Formula & Symmetry & Case & Functional & Remark & Result \\
\hline
wurtzite GaN with Mg on 18.8% of the cation sites and compensating vacancies on 6.25% of the N sites & - & stress-free, one quasi-random Ga39Mg9N45 cell & r2SCAN+rVV10 & - & mean Bader charge of N -1.75 e \\
ZrSiO4 & I41/amd & Al on Si's site next to Al on Si's site, charge -1, spin 1/2, about Cs symmetry, nucleus: Zr with 8 O at 2.08 to 2.32 Å, 2.22 Å from the atom with the most spin & r2SCAN on HSE06 geometries & this charge is never the stable one; the isotropic part lacks core polarization; in a test radical the isotropic part was over 25% off the all-electron value & axial ⁹¹Zr hyperfine coupling b (A∥ = a + 2b) 0.47 MHz \\
cobalt silicide (CoSi2) & Fm-3m & Fe_i defect & r²SCAN & not checked against measurements & solution energy (against bulk Fe) -0.30 eV \\
niobium boride (NbB2) & P6/mmm & bound F–vacancy pair, with the vacancy on the Nb site,, F coordination: 1 B, host B off-site & r²SCAN & the real crystal is probably full of vacancies, unlike this ideal one & vibrational energy ħω of F in the fixed host (lowest of three modes) 48 meV; vibrational energy ħω of F in the fixed host (middle of three modes) 50 meV; vibrational energy ħω of F in the fixed host (highest of three modes) 87 meV \\
SiH3Cl/Si-terminated NbSi2(10-12) with an I precoverage of 5.2 nm⁻² & - & in-plane cell area 1.53 nm² & rev-vdW-DF2 & - & net Bader charge on the adsorbate -0.05 e; work function change on adsorption -0.04 eV; highest harmonic wavenumber of the adsorbate 2200 cm-1 \\
monoclinic HfO2 & P2_1/c & Ni_i defect, total magnetic moment 0 μB for q = +2 and 1 μB for q = +1 & r²SCAN & from an extrapolated curve; such barriers missed their lab check, and real ones can be far lower & classical capture barrier from the configuration-coordinate curves (electron capture at charge +2) 0.42 eV \\
Cu(Me-amd) adsorbed on Al-terminated θ-CuAl2(001) precovered with 16.4 H per nm² & - & 1.46 nm² cell, Me-amd: N,N'-dimethylacetamidinate & r2SCAN+rVV10//rev-vdW-DF2 & the same calculation in rev-vdW-DF2 missed its lab check on clean surfaces; the surface itself rearranges; the layer rearranges into a higher form than its reference, and a lower one may exist; an adsorbed state may be short-lived; it may split as it lands; the search may have missed a lower arrangement of the layer; may include a further rebuilding of the surface & adsorption energy (negative if bound) -4.97 eV; change in adsorption energy from the clean surface (positive if weaker) -0.14 eV \\
zinc-blende InP & F-43m & Se on P's site next to a vacancy of In, charge -1, spin 1/2, about Cs symmetry, nucleus: In with 4 P at 2.53 to 2.60 Å, 6.39 Å from the atom with the most spin, mean of 2 alike & PBEsol on HSE06 geometries & - & net spin on the atom (in its Voronoi cell) 0.009 electrons \\
4H-SiC & - & Si_C–Mg_Si complex, lowest-energy structure taken separately for each charge & HSE & a charge isn't stable at this strain; not checked against measurements & change in formation energy at -2% biaxial strain in the (001) plane (charge 0) 1465 meV \\
amorphous phase of In-Ga-Zn-O with 1:4:1 cation stoichiometry & - & O atom (bonded to 2 Ga and 1 Zn; 2.50 Å from the defect) at an O vacancy holding one H (charge -1; as H on metal; the missing O was bonded to 2 Ga and 1 Zn; nearest metals Ga at 1.5 Å, Ga at 1.5 Å, Zn at 2.1 Å, Zn at 3.5 Å and Zn at 3.6 Å) & r²SCAN & such values missed their lab check; a learned potential made the glass; metals trap two of the electrons, and in HSE06 such forms are almost never as stable as charge +1 & quadrupole coupling C_Q of ¹⁷O 5.56 MHz; field-gradient asymmetry η 0.80 \\
amorphous phase of In-Ga-Zn-O with 3:2:1 cation stoichiometry & - & O atom (bonded to 1 In, 1 Ga and 1 Zn; 3.85 Å from the defect) at interstitial H (charge -1; as H on metal; nearest metals In at 1.8 Å, In at 2.2 Å, Zn at 2.8 Å, In at 3.2 Å and Ga at 3.4 Å) & HSE06 on r2SCAN geometries & such values missed their lab check; a learned potential made the glass; usually not the lowest form at this charge & quadrupole coupling C_Q of ¹⁷O 3.91 MHz \\
gas-phase formation of RuOClF3 and SiCl3F from RuOF4 and SiCl4 via ligand exchange & - & - & ωB97X-D3(BJ) & - & activation entropy at 298 K and 1 bar (from separated reactants, singlet path) -169.5 J/(mol K); zero-point contribution to the activation enthalpy (from separated reactants, singlet path) 1.7 kJ/mol \\
amorphous indium-zinc oxide (2:1 In:Zn) & - & O atom (neighbours In at 2.10 Å (which has 5 O), In at 2.15 Å (3 O), In at 2.20 Å (6 O); 3.15 Å from the defect) at an O vacancy (charge 0; the missing O was bonded to 3 In; nearest metals In at 1.6 Å, In at 2.0 Å, In at 2.4 Å, Zn at 3.1 Å and In at 3.5 Å) & r²SCAN & not checked against measurements; a learned potential made the glass; with the core hole its sign may differ & initial-state O 1s binding-energy shift (relative to its element's mean in the defect-free film) 0.08 eV; initial-state O 1s binding-energy shift (relative to the same atom without the defect) 0.72 eV \\
Ti–O bond cleavage in Ti(OH)2F-OTi(OH)3 (a cluster model of TiO2) by H3PO4 in aqueous solution & - & extra explicit waters: 3, etchant: 1 M, path: new group binds to the metal first & ωB97M-V/SMD//B3LYP-D4 & this method missed its lab check; the vibrations don't confirm a saddle; the metal has fewer neighbors than in many solids, so may react far more easily than its film; the metal may hold too few waters; ωB97M-V's barriers on metals are below measured ones; forms with a further bridge, which can be much lower, were left out & gas-phase electronic part of the Gibbs energy barrier at 25 °C 14.7 kJ/mol; continuum solvation part of the Gibbs energy barrier at 25 °C 26.8 kJ/mol; zero-point part of the Gibbs energy barrier at 25 °C 3.9 kJ/mol; thermal enthalpy part of the Gibbs energy barrier at 25 °C -4.7 kJ/mol; entropic (-TΔS) part of the Gibbs energy barrier at 25 °C 8.9 kJ/mol \\
Ti & P6_3/mmc & diffusion of interstitial helium, rate-limiting transition state for 3D diffusion, He adjacent to 4 Ti & r²SCAN & - & vibrational energy ħω of He in the fixed host (lower of two modes across the path) 48 meV; vibrational energy ħω of He in the fixed host (higher of two modes across the path) 49 meV \\
amorphous indium-gallium oxide (2:1 In:Ga) & - & In atom (neighbours O at 2.08, 2.10, 2.13, 2.19, 2.35 and 2.36 Å; nearest metal Ga at 3.16 Å), defect-free quenched configuration #4 & LAK ΔSCF on r2SCAN geometries & not checked against measurements; a learned potential made the glass & core-level In 3d binding-energy shift (relative to its element's mean in the defect-free film) -0.24 eV \\
fluorinated wurtzite ZnO(10-10), with 11.9 F per nm² & - & Cl atom (in Cl3Ti; bonded to Ti; one of 2 alike) of reacted TiCl4 (split into Cl3Ti (on F, O and Zn) and Cl (on Zn)), coverage 0.75 per nm² & r2SCAN ΔSCF on r2SCAN+rVV10 geometries & not checked against measurements; the surface is metastable, as it has a lower form; other products may be lower & core-level Cl 2p3/2 binding-energy shift (relative to Cl bonded to Ti in gaseous TiCl4) -0.61 eV; initial-state part of the Cl 2p3/2 shift (relative to Cl bonded to Ti in gaseous TiCl4) 0.56 eV; final-state (screening) part of the Cl 2p3/2 shift (relative to Cl bonded to Ti in gaseous TiCl4) -1.17 eV \\
La/H co-substituted polar orthorhombic ZrO2, La at 3.12% of the cation sublattice and H at 1.56% of the anion sublattice & - & fully relaxed, one Zr31LaO63H special quasirandom structure (SQS), single-domain, x_1 along the long axis and x_3 along P, with P referenced to fluorite & HSE & not checked against measurements & elastic constant C11 335 GPa; elastic constant C22 392 GPa; elastic constant C33 384 GPa; elastic constant C23 129 GPa; elastic constant C13 97 GPa; elastic constant C12 130 GPa \\
amorphous gallium-zinc oxide (1:5 Ga:Zn) & - & O atom (of a hydroxyl; neighbours Zn at 2.00 Å (which has 3 O), Zn at 2.10 Å (4 O), Zn at 2.20 Å (5 O); H at 0.990 Å; 0.99 Å from the defect) at interstitial H (charge -1; as a hydroxyl; nearest metals Zn at 2.3 Å, Zn at 2.4 Å, Zn at 2.6 Å, Ga at 2.6 Å and Zn at 2.6 Å) & r²SCAN & such values missed their lab check; a learned potential made the glass; metals trap two of the electrons, and in HSE06 such forms are almost never as stable as charge +1; includes a lasting rearrangement of the glass & quadrupole coupling C_Q of ¹⁷O -3.90 MHz; field-gradient asymmetry η 0.73 \\
anatase TiO2 (I41/amd) with Ta on 1.56% of the Ti sites (4.6×10²⁰ cm⁻³) & - & periodic array of neutral dopants, at the undoped r2SCAN lattice, no spin-orbit coupling & TASK on r2SCAN geometries & the same calculation in HSE06 missed its lab check & calculated change in the band gap (undoped host with as many electrons in jellium) 0.027 eV; optical effective mass (undoped host with as many electrons in jellium) 0.812 m_e; unscreened plasma energy (undoped host with as many electrons in jellium) 0.881 eV \\
zinc-blende BP & F-43m & F_P defect, defect charge -1, 1 unpaired spin, with off-site relaxation of F & r²SCAN & - & displacement of F from the lattice site 0.64 Å \\
(101) facet of SiO2 (α-cristobalite) terminated by NH2 at an areal density of 4.9 nm⁻² & - & band of the free N-H stretch of weakly hydrogen-bonded NH2 bonded to Hf and Si (one mode per cell) at the reacting site after the step N-H* + HfCl4 → N-HfCl3* + HCl, in-plane cell area of 1.6 nm² & r2SCAN+rVV10 & such values missed their lab check in r2SCAN+rVV10; one of several forms of this termination; the product may have lower forms & harmonic wavenumber 3520 cm-1; harmonic wavenumber with D in place of H 2584 cm-1 \\
amorphous Ga-Zn oxide (Ga:Zn = 2:1) & - & O atom (bonded to 2 Ga; 2.91 Å from the defect) at an O vacancy with two H 3.4 and 5.8 Å away (charge +2; as one H on metal and a hydroxyl; the missing O was bonded to 2 Ga and 1 Zn; the metals nearest to the vacant site are Ga at 1.7 Å, Ga at 2.0 Å, Zn at 2.2 Å, Ga at 3.3 Å and Zn at 3.4 Å) & HSE06 on r2SCAN geometries & such values missed their lab check; a learned potential made the glass; includes a lasting rearrangement of the glass & quadrupole coupling C_Q of ¹⁷O -5.47 MHz \\
MgZnSe2 & P-4m2 & C on Zn's site, an ordered alloy & r2SCAN+rVV10 with HSE06 band edges & a charge may not be stable; the host's gap may be too narrow & transition level above valence band (-1/-2) 2.91 eV; transition level below conduction band (-1/-2) 0.03 eV \\
amorphous In-Ga-Zn oxide (In:Ga:Zn = 5:1:6) & - & Zn atom (bonded to 4 O; 3.77 Å from the defect) at an O vacancy holding one H (charge -1; as H on metal; the missing O was bonded to 2 In and 1 Ga; nearest metals Ga at 1.6 Å, In at 1.7 Å, In at 2.4 Å, Zn at 3.3 Å and Zn at 3.7 Å) & LAK on r2SCAN geometries & such values missed their lab check; a learned potential made the glass; it may ionize in a larger cell; metals trap two of the electrons, and in HSE06 such forms are almost never as stable as charge +1 & quadrupole coupling C_Q of ⁶⁷Zn 21.2 MHz \\
elementary step CH3CH2OH* → CH3CH2O* + H* on O-covered Mo(110) with 10.7 preadsorbed O atoms per nm² & - & in-plane cell area 1.12 nm² & harmonic transition-state theory on RPBE//rev-vdW-DF2 & the layer rearranges into a lower form than its reference; the layer has a lower arrangement that the search missed & log10 of the backward rate constant in s⁻¹ (300 °C, per site at unit coverages) -1.1 \\
gallium nitride (GaN) & - & Zn_Ga–Mg_Ga complex, charge 0, spin 1, about Cs symmetry, nucleus: Mg with 4 N at 2.02 to 2.09 Å, part of the defect, 2.09 Å from the atom with the most spin & r2SCAN on HSE06 geometries & probably depends on the cell's size; the isotropic part lacks core polarization & isotropic ²⁵Mg hyperfine coupling a 2.26 MHz; axial ²⁵Mg hyperfine coupling b (A∥ = a + 2b) -0.47 MHz \\
product complex (PC) of the gas-phase protolysis reaction PtF6 + HN(CH3)2 → Pt(N(CH3)2)F5 + HF & - & triplet multiplicity & ωB97X-D3(BJ) & - & entropy at 298 K and 1 bar relative to the separated reactants -117.6 J/(mol K); total Hirshfeld charge on the first reactant's atoms -0.52 e; net spin population on the first reactant's atoms 1.05 \\
Co & P6_3/mmc & suspended (11-20)-oriented film, 1.1 nm in thickness,, 9-layer slab & r2SCAN on rescaled PBEsol geometries & a lower magnetic state may have been missed & density of states at the Fermi level 0.814 states/(eV atom) \\
amorphous In-Ga-Zn oxide (In:Ga:Zn = 1:3:2) & - & 10 O atoms (those within 4 Å of the defect) at an O vacancy (charge +2; the missing O was bonded to 1 In, 1 Ga and 2 Zn; nearest metals Ga at 1.9 Å, Zn at 2.3 Å, Zn at 2.3 Å, In at 2.8 Å and Zn at 3.4 Å) & r²SCAN & not checked against measurements; a learned potential made the glass; without the cell's charged background, about 0.2 eV higher per unit of positive charge & mean initial-state O 1s binding-energy shift (relative to the same atoms without the defect) 0.12 eV \\
CuBe & Pm-3m & in shear on (112) along [-1-11], other stresses relaxed & r²SCAN & the structure may change to another form before the highest stress & strain energy (at 31.5% shear strain) 60.3 meV/atom; strain energy (at 35% shear strain) 68.8 meV/atom \\
Ta2N & P-3m1 & free-standing 0.49 nm thick (0001) film, 3 atomic layers, both faces Ta-terminated and cut 1.26 Å above the next N layer & PBEsol + non-self-consistent spin-orbit coupling on rescaled r2SCAN geometries & - & density of states at the Fermi level 0.467 states/(eV atom) \\